formula  case  functional  remark  result
Ge(111), with one H on each top Ge atom  etch step (*Ge)SiI3 + HF(g) + H2O(g) → *GeH + H2O(g) + SiI3F(g) (HF breaking the last Si-Ge back bond, with H2O as the proton's relay), 1.25 nm² cell  HSE06-D3(BJ)//r2SCAN+rVV10  its k-points omit Γ, so the gap may be too wide  computed E_gap (thin slab, incl. surface states, before reaction) 1.82 eV; energy of the highest occupied state of the initial slab, referenced to vacuum -5.10 eV; lowest unoccupied level of the slab relative to the vacuum level before reaction -3.28 eV; computed thin-slab band gap including surface states after the reaction step and removal of any gaseous product 1.82 eV; E_HOMO of the reacted slab (E_vac = 0, any gas product removed) -4.87 eV; lowest unoccupied energy level of the slab relative to vacuum after the reaction step and removal of any gaseous product -3.05 eV
amorphous SiO2 with a surface OH density of 4.1 nm⁻²  reaction O-H* + SiH3Me → O-SiH2Me* + H2 (first ligand exchange), calculated in a cell of 1.45 square nanometers  HSE06-D3(BJ)//r2SCAN+rVV10  one patch of a glass that a learned potential made  computed energy gap of the unreacted thin slab including surface states 7.32 eV; energy of the slab's highest occupied state with respect to vacuum prior to reaction -9.09 eV; slab LUMO energy relative to vacuum before the reaction step -1.78 eV; computed thin-slab Eg at the TS including surface states 5.30 eV; computed thin-slab band gap including surface states after the reaction and removal of any gaseous product 7.08 eV; vacuum-referenced highest occupied level of the reacted slab once any volatile product has desorbed -8.70 eV
Si(100)-(2×1), with one Cl on each dimer atom  etch step (*Si)2(*SiCl)SiCl + H2O(g) → (*Si)2(*SiCl)Si(OH) + HCl(g) (H2O replacing Cl), 1.18 nm² cell  r2SCAN+rVV10  its k-points omit Γ, so the gap may be too wide  computed E_gap (thin slab, incl. surface states, before reaction) 1.51 eV; computed Eg of the thin slab at the TS, surface states included 1.50 eV; computed thin-slab band gap including surface states after the reaction step and removal of any gaseous product 1.49 eV
4H-SiC(000-1) surface covered with H atoms  neutral N atom on Si's site, calculated in a cell of 0.98 square nanometers  r2SCAN+rVV10  includes a rearrangement of the surface; its k-points omit Γ, so the gap may be too wide  computed gap of the thin slab with its surface states (with N in the sixth atomic layer) 1.18 eV
AlN(0001), with three F for every four top Al atoms  etch step *AlF + *N + HF(g) + H2O(g) → *AlF-F + *N-H + H2O(g) (HF splitting its H-F bond over AlF and N, with H2O as the proton's relay), site with one N having initial d(N–Al) = 1.91, 1.93, 1.94, 1.95 Å, cell area 1.00 nm²  HSE06-D3(BJ)//r2SCAN+rVV10  one edge is a state of the slab's back; other bonds change too; the polar slab has an unscreened field; the saddle covers only a later part of the step  computed Eg of the thin slab at the TS, surface states included 3.87 eV
fluorinated wurtzite ZnO(0001), with 5.6 bridging F per nm²  etch step *ZnF + HCl(g) → *ZnF-Cl + H (on 1 F) (HCl splitting its H-Cl bond), at a site with one O that starts bonded to Zn at 1.94, Zn at 2.01, Zn at 2.04 and Zn at 2.05 Å, 1.08 nm² cell  HSE06-D3(BJ)//r2SCAN+rVV10  the polar slab has an unscreened field  computed E_gap (thin slab, incl. surface states, before reaction) 2.91 eV; energy of the highest occupied state of the initial slab, referenced to vacuum -7.64 eV; lowest unoccupied level of the slab relative to the vacuum level before reaction -4.73 eV; computed gap between the highest occupied and lowest unoccupied levels of the thin slab with adsorbed products, including surface states 2.94 eV
clean GaP(001)-2×4 with mixed dimers  reaction InCl(g) → InCl* (adsorption of a growth species), calculated in a cell of 2.36 square nanometers  r2SCAN+rVV10  its k-points omit Γ, so the gap may be too wide  computed gap of the thin slab with its surface states (before adsorption) 1.48 eV; computed gap of the thin slab with its surface states (with the molecule adsorbed) 1.48 eV
β-Si3N4(10-10) with surface group densities of 4.5 nm⁻² for NH2 and 4.5 nm⁻² for NH  etch step (*N)3Si(NH2) + HCl(g) → (*N)3SiCl + NH3(g) (HCl replacing NH2), computational cell spanning 1.32 nm² in the surface plane  HSE06-D3(BJ)//r2SCAN+rVV10  -  computed E_gap (thin slab, incl. surface states, before reaction) 4.68 eV; energy of the highest occupied state of the initial slab, referenced to vacuum -5.51 eV; lowest unoccupied level of the slab relative to the vacuum level before reaction -0.84 eV; computed thin-slab band gap including surface states after the reaction step and removal of any gaseous product 4.91 eV; E_HOMO of the reacted slab (E_vac = 0, any gas product removed) -5.81 eV; lowest unoccupied energy level of the slab relative to vacuum after the reaction step and removal of any gaseous product -0.90 eV
anatase TiO2 (101) surface without adsorbates  etch step COF2(g) → COF (on 1 O and 1 Ti) + F (on 1 Ti) (COF2 breaking its C-F bond), computational cell spanning 1.16 nm² in the surface plane  HSE06-D3(BJ)//r2SCAN+rVV10  the saddle covers only a later part of the step  computed Eg of the thin slab at the TS, surface states included 4.01 eV
OH-functionalized (0001) surface of 4H-SiC (one Si–OH bond per top Si atom)  etch step (*C)3Si(OH) + H2O(g) → (*C)2Si(OH)2 + *CH (H2O breaking the Si-C back bond), computational cell spanning 0.98 nm² in the surface plane  HSE06-D3(BJ)//r2SCAN+rVV10  on the hexagonally stacked one of this polytype's two terraces  computed E_gap (thin slab, incl. surface states, before reaction) 3.38 eV; energy of the highest occupied state of the initial slab, referenced to vacuum -6.29 eV; lowest unoccupied level of the slab relative to the vacuum level before reaction -2.91 eV; computed gap between the highest occupied and lowest unoccupied levels of the thin slab with adsorbed products, including surface states 3.33 eV
otherwise clean GaN(11-20)  reaction H2O(g) + H* → OH* + H2(g) (exchange with a surface group; the molecule's H atom bonds to the surface group's H atom, and the rest of the molecule stays on the surface) at a surface Ga atom, calculated in a cell of 1.14 square nanometers  HSE06-D3(BJ)//r2SCAN+rVV10  its k-points omit Γ, so the gap may be too wide  computed energy gap of the unreacted thin slab including surface states 3.53 eV; energy of the slab's highest occupied state with respect to vacuum prior to reaction -6.19 eV; slab LUMO energy relative to vacuum before the reaction step -2.67 eV; computed thin-slab Eg at the TS including surface states 3.57 eV; computed thin-slab band gap including surface states after the reaction and removal of any gaseous product 3.59 eV; vacuum-referenced highest occupied level of the reacted slab once any volatile product has desorbed -6.55 eV
Si0.5Ge0.5(100)(2×1) with two Cl per dimer (one on each atom)  etch step (*Ge)2SiCl2 + HCl(g) → (*Ge)SiCl3 + *GeH (HCl breaking the Si-Ge back bond; once the site has reacted with 1 HCl), Si center, neighbors before reaction Cl (2.05 Å), Cl (2.07 Å), Ge (2.40 Å) and Ge (2.41 Å), scission of the 2.41 Å bond, 1.22 nm² cell  HSE06-D3(BJ)//r2SCAN+rVV10  includes the strain of a crowded layer; its k-points omit Γ, so the gap may be too wide; one random arrangement of the alloy  computed E_gap (thin slab, incl. surface states, before reaction) 1.89 eV; energy of the highest occupied state of the initial slab, referenced to vacuum -6.59 eV; lowest unoccupied level of the slab relative to the vacuum level before reaction -4.70 eV; computed Eg of the thin slab at the TS, surface states included 1.74 eV